{"formula": "InGa", "sg": "R-3m", "xc": "PBE", "calculated energy band gap [eV]": 0.00}
{"formula": "Zr₂S₃Se", "sg": "P3m1", "xc": "PBE+D3(BJ)", "mass per unit volume [g cm⁻³]": 4.410, "mean nearest-neighbor separation [angstrom]": 2.577, "length of lattice vector a [angstrom]": 3.661, "Zr-site bond length averaged over the 6 nearest neighbours [angstrom]": 2.589}
{"formula": "delafossite AgInO2", "sg": "R-3m", "xc": "PET-MAD-S 1.6 (machine-learned potential)", "bulk modulus B_0 [GPa]": 118}
{"formula": "SnIn₂Cd₃O₈", "sg": "Cm", "xc": "PBE", "heat of formation [eV per atom]": -1.28}
{"formula": "In3GaTe4", "sg": "Pm", "xc": "r2SCAN+D3(BJ)", "m_h* (harmonic average over directions) [m0]": 0.183}
{"formula": "InAl₃N₄", "sg": "Pm-3m", "case": "-1% [110] uniaxial strain", "xc": "LDA", "effective mass of electrons [m0]": 0.36}
{"formula": "SnSiO₄", "sg": "F-43m", "xc": "PBE0", "calculated energy band gap [eV]": 5.63}
{"formula": "cubic SnBaO₃", "sg": "Pm-3m", "case": "+1% axial strain along [001] at fixed cross-section", "xc": "r²SCAN", "mean nearest-neighbor separation [angstrom]": 2.243, "shortest O nearest-neighbour distance [angstrom]": 2.068, "distance from O to its farthest first-shell neighbor [angstrom]": 2.088}
{"formula": "In8P3As5", "sg": "Amm2", "xc": "PBEsol", "calculated energy band gap [eV]": 0.00}
{"formula": "Ni3Cu3Sn2", "sg": "Pmm2", "case": "+4.5% shear strain between [010] and [001]", "xc": "PBE", "calculated energy band gap [eV]": 0.00}
{"formula": "Al4PAs3", "sg": "Pmm2", "xc": "PBEsol", "heat of formation [eV per atom]": -0.47}
{"formula": "Cu₂Sb", "sg": "P4/nmm", "xc": "PW91", "D(E) averaged from about 0.2 eV below to about 0.2 eV above E_F [states/eV per atom]": 0.319}